Computed values

| Formula | Symmetry | System | Theory | E_form [eV atom⁻¹] |
|---|---|---|---|---|
| Lu₂WO₆ | P2/c, monoclinic | - | DFT-r2SCAN | -3.28 |
| Y₀.₅Zr₀.₅IrSi | Pnma, orthorhombic | random-alloy phase | DFT-r2SCAN | -1.15 |